| Crystal | Symmetry | System | Functional | Calculated band gap [eV] |
|---|---|---|---|---|
| AlRuZr (10-10) | P-62m, #189 | slab thickness = 21.0 Å | HSE06 | 0.0 |